DFT results

Task: estimate the r²SCAN result for a (100)-oriented surface of tetragonal Na$_2$AgPO$_4$ [I$\bar{4}$2m] (7.2 Å film).
Answer: electron affinity 3.95 eV

Q: What does PBEsol+DMFT give for a (001)-oriented surface of monoclinic TiMnO$_4$ [P2/c] (4.9 Å film) (remark: not the ground state)?
A: The long-time d-shell moment in the paramagnet (maximum over sites) is 2.883 Bohr magnetons and the largest instantaneous d-electron local moment is 3.100 Bohr magnetons.

Q: What does r²SCAN give for orthorhombic Ca$_2$Co$_2$CuO$_5$ [Amm2]?
A: The calculated band-gap energy is 0.00 eV.

Task: estimate the PBE0 result for SrLu2O4 [Cmcm].
Answer: calculated width of the largest electronic gap close to E$_F$ 5.468 eV and calculated highest occupied to lowest unoccupied eigenvalue gap 5.468 eV

Q: What does r²SCAN+rVV10 give for monoclinic IrAu$_2$Zn$_5$ [C2/m]?
A: The density of states within about 0.4 eV of the Fermi energy is 0.267 states/eV per atom.

Q: What does GGA-PBEsol give for bismuth replacing hafnium in tetragonal HfSe [I4$_1$md] (1 in 18) (remark: doubtful)?
A: The net magnetic moment of the simulation cell (spin only) is 0.400 Bohr magnetons and the maximum local spin moment is 0.035 Bohr magnetons.

Task: estimate the GGA-PBEsol result for As substituting for Si in Al2SiSe [I-42d] (1 in 8).
Answer: calculated width of the largest electronic gap close to E$_F$ 1.061 eV and calculated highest occupied to lowest unoccupied eigenvalue gap 0.000 eV

Q: What does BEEF-vdW give for a (110)-oriented surface of monoclinic Ca$_2$Ni$_3$O$_8$ [C2/m] (5.0 Å film)?
A: The electron affinity is 5.10 eV.

Task: estimate the GGA-PBEsol result for the (100) surface of MgIrGe [P4/nmm] (6.1 Å film).
Answer: work function 4.36 eV

Q: What does HSE give for rhombohedral Au$_3$Al$_2$ [R$\bar{3}$m]?
A: The density of states within about 0.4 eV of the Fermi energy is 0.279 states/eV per atom.

Q: What does HSE06+D3(BJ) give for niobium replacing tungsten (next to 3 S and 3 Te) in trigonal Ta$_2$W$_2$S$_7$Te [P3m1] (1 in 8) (remark: doubtful: the cells may differ in a second way, such as a distortion that only some of them made, so their differences needn't come from the stated change)?
A: The density of states within about 0.4 eV of the Fermi energy is 0.380 states/eV per atom.

Q: What does r²SCAN+D3(BJ)-ATM give for BaCuGa3 [I4mm]?
A: The heat of formation is -0.39 eV per atom.

Q: What does HSE06+D3 give for trigonal AlGeTe$_3$ [P$\bar{3}$1m]?
A: The mean atomic volume is 30.1 Å³/atom.

Q: What does SevenNet-l3i5 (machine-learned potential) give for arsenic replacing tellurium (site 1 of 2) in triclinic Pt$_4$S$_3$Se$_3$Te$_2$ [P1] (1 in 4) (remark: doubtful: it includes the strain energy of another functional's geometry)?
A: The energy of substitution is 0.39 eV.

Task: estimate the r²SCAN result for Mo substituting for Mn in MnAg3Se4 [I-42m] (1 in 4).
Answer: a-axis lattice constant 5.971 Å, c lattice constant 11.42 Å, average distance from the impurity site to the 4 nearest atoms 2.345 Å and change in average atomic volume 1.127 %

Task: estimate the r²SCAN+rVV10 result for a neutral cobalt-on-ruthenium antisite defect (8-fold site) in rhombohedral Ru$_2$CoNi$_2$Al$_3$ [R3m] (32-atom cell, from the pure elements) (remark: doubtful: it includes the strain energy of another functional's geometry).
Answer: E$_f$ 0.29 eV

Task: estimate the r²SCAN result for the (100) surface of AgCuTeO [P4/nmm] (3.8 Å film).
Answer: ⟨d$_{NN}$⟩ 2.236 Å, vertical distance between the film's topmost and bottommost nuclei 3.118 Å and shortest interatomic distance 1.889 Å

Q: What does HSE give for ZnHg4SeTe4 [P1] (remark: doubtful: it includes the strain energy of another functional's geometry)?
A: The energy relative to the composition-weighted average of Zn$_5$SeTe$_4$ and Hg$_5$SeTe$_4$ in their I$\bar{4}$ forms is 2.865 meV atom⁻¹.

Task: estimate the GGA-PBEsol result for a neutral Cs interstitial in Cs2SnCl4Br2 [I4/mmm] (36-atom cell) (remark: doubtful).
Answer: net magnetic moment of the simulation cell (spin only) 0.406 Bohr magnetons and maximum local spin moment 0.043 Bohr magnetons

Q: What does optB88-vdW give for a neutral vacancy on the tellurium sublattice (next to 3 Cd and 3 Sn) in monoclinic Cd$_4$SnS$_3$Te$_2$ [Cm] (30-atom cell, from the pure elements) (remark: doubtful: it includes the strain energy of another functional's geometry)?
A: The E$_f$ is 1.22 eV.

Task: estimate the SevenNet-l3i5 (machine-learned potential) result for rhombohedral W$_3$SeO$_{12}$ [R$\bar{3}$].
Answer: mean atomic volume 12.6 Å³/atom

Q: What does MACE-MPA-0 (machine-learned potential) give for Hf3Zr3MnSn2 [P-62m]?
A: The heat of formation is -0.38 eV per atom.

Q: What does optPBE-vdW give for a (111)-oriented surface of cubic Cs$_2$TaI$_6$ [Fm$\bar{3}$m] (19.7 Å film) (remark: doubtful: it includes the strain energy of another functional's geometry)?
A: The surface energy is 0.16 J m-2.

Task: estimate the r²SCAN result for a (110)-oriented surface of tetragonal TaW$_4$Ir$_5$ [P4/mmm] (7.8 Å film).
Answer: density of states within about 0.2 eV of the Fermi energy 0.880 states/eV per atom

Task: estimate the LDA result for a neutral boron interstitial defect in tetragonal Ba$_7$Bi$_3$O$_2$ [I4/mmm] (24-atom cell, from the pure elements) (remark: doubtful: it includes the strain energy of another functional's geometry).
Answer: E$_f$ 1.70 eV

Task: estimate the HSE result for tetragonal Ag$_8$Ge [I4/mmm] (remark: doubtful: it includes the strain energy of another functional's geometry).
Answer: heat of formation 0.05 eV per atom

Q: What does HISS give for a (11$\bar{2}$0)-oriented surface of rhombohedral InGa$_3$BP$_5$ [R3m] (3.8 Å film) (remark: doubtful: it includes the strain energy of another functional's geometry)?
A: The surface energy is 0.50 J m-2.

Q: What does GGA-PBEsol give for Rh6CoPt2 [C2/m]?
A: The mean atomic volume is 13.6 Å³/atom.

Task: estimate the GGA-PBEsol result for CsRbSe6 [P1] (remark: doubtful: it relaxed to a cell whose proportions differ from the given one's by over 8%).
Answer: electron band mass 0.81 m0

Task: estimate the r²SCAN+SOC result for Na substituting for Sr in SrCuO2 [Cmcm] (1 in 8).
Answer: density of states within about 0.4 eV of the Fermi energy 0.165 states/eV per atom

Q: What does r²SCAN+D3(BJ)-ATM give for a neutral indium-on-aluminum antisite defect (site 2 of 4) in tetragonal ordered In$_{0.25}$Al$_{0.75}$P [P$\bar{4}$m2] (32-atom cell)?
A: The calculated width of the largest electronic gap close to E$_F$ is 1.600 eV and the calculated highest occupied to lowest unoccupied eigenvalue gap is 1.600 eV.

Task: estimate the r²SCAN result for a (0001)-oriented surface of hexagonal La$_3$Co$_3$Sb [P6$_3$/m] (10.6 Å film).
Answer: density of states within about 0.2 eV of the Fermi energy 0.708 states/eV per atom, spin polarization ratio near the Fermi energy -31.62 % and maximum local spin moment 1.870 Bohr magnetons